First-principles data

Formula	Symmetry	System	Theory	Remark	Result
Au₅Cu	P6̄2m	-	HSE06	-	theoretical band-gap energy 0.00 eV
In5GaAs5Sb	Cm	S substituting for As (site 1 of 5), 1 in 15	optB88-vdW	doubtful: it includes the strain energy of another functional's geometry	substitutional energy -0.50 eV
Zr₃FeCu(100) surface	C2/m	3.9 Å thick film	r²SCAN	-	theoretical band-gap energy 0.00 eV
Ti₅Ga₁₁	P4mm	molybdenum at the titanium position (site 1 of 5), 20% Mo-doped	HSE06	-	mean density of states in a window of roughly ±0.4 eV centred on E_F 0.303 states/eV per atom; spin polarization near E_F 2.79 %; net spin magnetisation per cell 0.927 μ_B; largest local spin magnetic moment μ_spin 1.012 μ_B
GdPtP	P-6m2	(11-20) surface, 6.2 Å film	r²SCAN	-	mean density of states in a window of roughly ±0.2 eV centred on E_F 0.337 states/eV per atom; spin polarization near E_F 13.88 %; largest local spin magnetic moment μ_spin 6.815 μ_B
ScMn₂Ga₄	I4/mmm	-	MACE-MPA-0 (machine-learned potential)	-	enthalpy of formation -0.35 eV atom⁻¹
LiNiF3	R-3	neutral Ni-on-Li antisite, 40-atom cell	r²SCAN	doubtful: the moment doesn't fit the electron count, so bands are partly filled on this k-mesh	net spin magnetisation per cell 1.587 μ_B; largest local spin magnetic moment μ_spin 1.719 μ_B
Rb₂YScS₄	P3̄m1	-	HSE06	-	electron effective mass 0.64 m₀
Mo₂STe₃	-	free-standing 2D crystal	r²SCAN	-	length of lattice vector a 3.461 angstrom; unit-cell parameter b 5.980 angstrom; z_max − z_min of the atomic positions 3.727 angstrom
MgZn₂Se₃(100) surface	I4̄m2	8.1 Å thick film	vdW-DF3-opt1	-	E_vac − E_VBM 6.03 eV
Tl₂ZnSiTe₄	I4̄2m	neutral vacant zinc site, 32-atom supercell	r²SCAN	-	theoretical maximum bandgap in the neighbourhood of the Fermi energy 0.877 eV; theoretical ε(lowest unoccupied) − ε(highest occupied) 0.000 eV
Ti₅CrN₆(010) surface	C2/m	13.3 Å thick film	r²SCAN	not the ground state	work function Φ 3.10 eV